Computed values

hydroxyl-covered monoclinic ZrO2(-111) with a bridging OH density of 4.5 × 10¹⁴ cm⁻², surface O atom (bonded to H and Zr, and to Hf of the adsorbate; 0.9 Å above the adsorbate-free surface's top heavy atom) beside intact adsorbed HfCp2Cl2, surface coverage 0.75 nm⁻² | r2SCAN ΔSCF on r2SCAN+rVV10 geometries (remark: its lab check passed, but had no case like this; partly dissociated, with a bond stretched by over 18%; at best metastable, as a reacted form is lower; a bond of the surface opens) | O 1s binding energy (referenced to the vacuum level of the adsorbate-free surface, calibrated to one measured line): 536.30 eV | ΔBE(O 1s) vs. the substrate peak: 1.64 eV | O 1s XPS shift due to initial-state effects, measured from the substrate's own peak: 0.66 eV | O 1s XPS shift due to final-state effects, measured from the substrate's own peak: 0.98 eV
OH-terminated bixbyite In2O3(111) with a bridging OH density of 3.4 nm⁻², surface O atom (bonded to H and In, and to In of the adsorbate; accepting an H bond from O, donating an H bond to O; 0.9 Å above the adsorbate-free surface's top heavy atom) beside the adsorbed product of the step O-InMe2* + O3 → O-InMe(CH2-OOOH)* (earlier: InMe3 binds at O-H and loses Me as CH4), surface coverage 0.56 nm⁻² | r2SCAN ΔSCF on r2SCAN+rVV10 geometries (remark: its lab check passed, but had no case like this; the product may have lower forms) | O 1s binding energy (referenced to the vacuum level of the adsorbate-free surface, calibrated to one measured line): 536.01 eV | ΔBE(O 1s) vs. the substrate peak: 2.14 eV | O 1s XPS shift due to initial-state effects, measured from the substrate's own peak: 1.02 eV | O 1s XPS shift due to final-state effects, measured from the substrate's own peak: 1.12 eV
hydroxylated (0001) surface of α-Al2O3 with a bridging OH density of 15.3 nm⁻², surface O atom (bonded to H and 2 Al, and to Ni of the adsorbate; donating 2 H bonds to O; 0.1 Å above the adsorbate-free surface's top heavy atom) beside the adsorbed product of the step Ni(CO)4 → Ni(CO)3* + CO, surface coverage 0.73 nm⁻² | HSE06 ΔSCF on r2SCAN+rVV10 geometries (remark: its lab check passed, but had no case like this; the product may have lower forms) | O 1s binding energy (referenced to the vacuum level of the adsorbate-free surface, calibrated to one measured line): 535.68 eV | ΔBE(O 1s) vs. the substrate peak: 1.52 eV
low-cristobalite SiO2 (101) facet terminated by single silanols at 4.9/nm², O atom (in C3H9O4Si; bonded to O and C; accepting an H bond from O) of the adsorbed product of the step O-SiMe2(OMe)* + O3 → O-SiMe(OMe)(OOOMe)* (earlier: SiMe2(OMe)2 binds at O-H and loses OMe as MeOH), surface coverage 0.61 nm⁻² | PBEsol ΔSCF on r2SCAN+rVV10 geometries (remark: its lab check passed, but had no case like this; the product may have lower forms) | O 1s binding energy (referenced to the vacuum level of the adsorbate-free surface, calibrated to one measured line): 539.94 eV | ΔBE(O 1s) vs. the substrate peak: 2.00 eV